First-principles data

| Formula | Case | Method | Remark | Result |
|---|---|---|---|---|
| a-SiO<sub>2</sub> (4.1 OH/nm²) | reaction Ru(chd)(CO)3 → Ru(chd)(CO)2* + CO (Ru(chd)(CO)3 = tricarbonyl(1,3-cyclohexadiene)ruthenium) at a full inhibitor layer of acetic acid (bound by AcOH + OH* → C2H3O2* + H2O; 3.4 per nm²), less one molecule per cell,, slab cell with a surface area of 1.45 nm² | ωB97M-V//r2SCAN+rVV10 | not checked against measurements; one patch of a glass that a learned potential made; the slab has a lower form | transition-state energy relative to the separated reactants 0.65 eV; activation energy from the adsorbed state 1.41 eV; E<sub>TS</sub>(inhibited) − E<sub>TS</sub>(uninhibited), each at its best site 0.06 eV; ΔE<sub>rxn</sub> (separated reactants → adsorbed products) 0.38 eV; reaction energy from the separated reactants to the separated products 0.56 eV |
| amorphous phase of InGaZnO<sub>4</sub> (3 K/ps quench) | Ga atom (bonded to 4 O; 3.83 Å from the defect) at an O vacancy holding one H (charge -1; as H on metal; the missing O was bonded to 2 Ga and 2 Zn; nearest metals Zn at 1.3 Å, Zn at 1.6 Å, Ga at 2.3 Å, In at 2.8 Å and Ga at 3.2 Å) | DFT-r2SCAN | not checked against measurements; a learned potential made the glass; it may ionize in a larger cell; metals trap two of the electrons, and in HSE06 such forms are almost never as stable as charge +1; without the cell's charged background, about 0.2 eV higher per unit of positive charge; with the core hole its sign may differ | Ga 1s binding energy shift in the initial-state approximation, relative to the Ga mean in the pristine film -0.22 eV; change in the atom's initial-state Ga 1s binding energy on introducing the defect -0.10 eV |
| NH on Ru(10-11) | lateral cell area: 0.93 nm² | rev-vdW-DF2 | - | electron work function at a surface coverage of 13.0 nm⁻² 2.88 eV; mean atoms-in-molecules (Bader) net charge per adsorbate at 13.0 per square nanometre -0.63 e; electron work function at a surface coverage of 15.1 nm⁻² 3.47 eV; mean atoms-in-molecules (Bader) net charge per adsorbate at 15.1 per square nanometre -0.54 e |
| Σ17 (530)[001] symmetric tilt grain boundary in diamond-structure silicon | - | DFT-r2SCAN | not checked against measurements | separation work with plain, relaxed crystal surfaces as the final state 2.62 J/m^2; single-crystal cleavage work parallel to the boundary planes 3.26 J/m^2 |